Simulation summary

indium dopant replacing silicon at site 1 of atomic plane 3 (coordinated by 4 Si) at the interface between silicon and amorphous Ti₀.₅₀Si₀.₅₀, sample 11 / r2SCAN (VASP, unrelaxed) / segregation energy from the bulk: -0.61 eV / shift of the electron barrier: 0.237 eV
Sn in a void of the film (site 1, with 2 Ti and 8 Si as neighbours) at a contact of amorphous Ti0.33Si0.67 on Si, sample 1 / r2SCAN (our DFT code, on VASP's structure, spin orbit: False) / segregation energy from the bulk: 1.25 eV / shift of the electron barrier: -0.093 eV